{"compound": "ScAlN2", "space_group": "P3m1", "system": "C substituting for N (site 2 of 6), 1 in 18", "method": "DFT-r2SCAN", "total magnetization of the cell [μB]": 1, "highest spin moment of any atom [μB]": 0.376}
{"compound": "TeSe5", "space_group": "P1", "system": "neutral H interstitial, 36-atom cell", "method": "PBE+D3", "remark": "doubtful: the moment doesn't fit the electron count, so bands are partly filled on this k-mesh", "total magnetization of the cell [μB]": 0.643, "highest spin moment of any atom [μB]": 0.098}
{"compound": "LiBO2", "space_group": "I-42d", "system": "Co substituting for B, 1 in 8", "method": "DFT-PBE", "total magnetization of the cell [μB]": 4, "highest spin moment of any atom [μB]": 2.890}
{"compound": "hexagonal cesium copper oxide Cs3CuO", "space_group": "P63/mmc", "system": "O-site N (NO), 1 of 6 replaced", "method": "WC", "remark": "doubtful", "total magnetization of the cell [μB]": 1}